Calculated properties

1. ReSTe [#216], (001) surface, 15.2-Å-thick slab: RPBE (remark: doubtful: it includes the strain energy of another functional's geometry) surface formation energy 0.36 J/m2
2. NbTiZrN₃ [#44], neutral vacant Ti site, periodic cell with 30 atoms: DFT-PBEsol mean density of states in a window of roughly ±0.4 eV centred on EF 0.392 states/eV per atom
3. GaMnGe [#129], Ti substitutional on Mn, doped with 25% titanium: vdW-DF-C09 mean density of states in a window of roughly ±0.4 eV centred on EF 0.474 states/eV per atom, spin polarization near the Fermi level 14.04 %, net μ_spin per cell 6.645 μ_B, maximum site-projected spin moment 2.341 μ_B
4. rutile SnO₂ [#136], neutral vacant Sn site, 24-atom supercell, O-rich conditions: MACE-MPA-0+D3(BJ) (machine-learned potential) formation energy E_f 6.51 eV
5. MgBrI [#156]: HSE06@PBE theoretical band gap Eg 4.18 eV
6. Bi3SbSe3Te3 [Cm]: PBE+D3(BJ) mean atomic volume 30.5 Å³/atom
7. Ta₂O₅ [#59], (010) surface, 19.5-Å-thick slab: DFT-PBE theoretical band gap Eg 1.08 eV [lab value: Ta2O5 (phase not stated): band gap 4.0 eV (n-type)]
8. zinc-blende InN, (110) surface, 7.0-Å-thick slab: DFT-PBE (remark: doubtful: it includes the strain energy of another functional's geometry) surface formation energy 1.33 J/m2
9. Mo₃Te₂Se₄, freestanding sheet: WC (remark: doubtful: the cell and its end members may not have kept one structure) mixing energy relative to isostructural MoTe₂ and MoSe₂ sheets 6.658 meV/atom
10. B20 CoSi [#198], (001) surface, 4.4-Å-thick slab: DFT-PBE vacuum work function 4.51 eV [lab value: CoSi (P213): work function 4.87 eV (polycrystal)]
11. rock-salt YN [Fm-3m], (001) surface, 22.1 Å film: HSE06@PBE theoretical band gap Eg 1.31 eV [lab value: bulk YN (Fm-3m): band gap 1.5 eV]
12. WS₂, As substitutional on S in a sheet, sublattice concentration 1/24: DFT-r2SCAN (remark: doubtful) vacuum work function 5.94 eV